Calculated properties

Task: estimate the r2SCAN result for Nb4AuB2S (P-6m2).
Answer: field gradient Vzz (Au) -37.9 ×10²¹ V/m², field gradient's asymmetry (Au) 0.00, quadrupole coupling size (Au) 501 MHz and highest NQR line (Au) 251 MHz

Q: What does r2SCAN give for Ca8Ir2Pd (Cm)?
A: The field gradient Vzz (Ir) is -10.8 ×10²¹ V/m², the field gradient's asymmetry (Ir) is 0.20, the quadrupole coupling size (Ir) is 212 MHz and the highest NQR line (Ir) is 107 MHz.

Task: estimate the r2SCAN+rVV10 result for Hg2TcF5 (C2/m).
Answer: field gradient Vzz (Hg) 22.2 ×10²¹ V/m², field gradient's asymmetry (Hg) 0.78, quadrupole coupling size (Hg) 207 MHz and highest NQR line (Hg) 114 MHz

Q: What does r2SCAN give for Mg2AuZn (P21/m)?
A: The field gradient Vzz (Au) is 20.8 ×10²¹ V/m², the field gradient's asymmetry (Au) is 0.42, the quadrupole coupling size (Au) is 275 MHz and the highest NQR line (Au) is 142 MHz.

Q: What does r2SCAN give for Mg6IrPd5 (Cmmm)?
A: The field gradient Vzz (Ir) is -1.85 ×10²¹ V/m², the field gradient's asymmetry (Ir) is 0.33, the quadrupole coupling size (Ir) is 36.5 MHz and the highest NQR line (Ir) is 18.6 MHz.

Q: What does r2SCAN give for RhPtZnGa (Pmmm)?
A: The field gradient Vzz (Pt) is 19.8 ×10²¹ V/m² and the field gradient's asymmetry (Pt) is 0.43.

Task: estimate the r2SCAN result for Ca6Pd3Au (P21/m).
Answer: field gradient Vzz (Au) -12.2 ×10²¹ V/m², field gradient's asymmetry (Au) 0.97, quadrupole coupling size (Au) 161 MHz and highest NQR line (Au) 92.6 MHz

Task: estimate the r2SCAN result for La2PtIn3 (P63/mmc).
Answer: field gradient Vzz (Pt) 0.65 ×10²¹ V/m² and field gradient's asymmetry (Pt) 0.00

Q: What does r2SCAN give for NiRu2Pt8 (C2/m)?
A: The field gradient Vzz (Ru) is -0.39 ×10²¹ V/m².

Q: What does r2SCAN give for ReOs3 (P63/mmc)?
A: The field gradient Vzz (Os) is -8.36 ×10²¹ V/m² and the field gradient's asymmetry (Os) is 0.35.

Q: What does r2SCAN give for Ni5Pt2Cu (I4/mmm)?
A: The field gradient Vzz (Pt) is 8.00 ×10²¹ V/m² and the field gradient's asymmetry (Pt) is 0.00.

Q: What does r2SCAN give for Au2Ge3 (P63/mmc)?
A: The field gradient Vzz (Au) is -3.50 ×10²¹ V/m², the field gradient's asymmetry (Au) is 0.00, the quadrupole coupling size (Au) is 46.3 MHz and the highest NQR line (Au) is 23.2 MHz.

Task: estimate the r2SCAN+rVV10 result for Na2HgIn2Br6 (C2/m).
Answer: field gradient Vzz (Hg) -4.01 ×10²¹ V/m² and field gradient's asymmetry (Hg) 0.92

Q: What does r2SCAN give for CoNi2Pt (I-4m2)?
A: The field gradient Vzz (Pt) is -0.81 ×10²¹ V/m² and the field gradient's asymmetry (Pt) is 0.00.

Q: What does r2SCAN give for In12Ga4Ir2O15 (Pnn2)?
A: The field gradient Vzz (Ir) is -7.09 ×10²¹ V/m², the field gradient's asymmetry (Ir) is 0.97, the quadrupole coupling size (Ir) is 140 MHz and the highest NQR line (Ir) is 80.1 MHz.

Task: estimate the r2SCAN result for YIr2B2 (Fddd).
Answer: field gradient Vzz (Ir) 24.4 ×10²¹ V/m², field gradient's asymmetry (Ir) 0.01, quadrupole coupling size (Ir) 482 MHz and highest NQR line (Ir) 241 MHz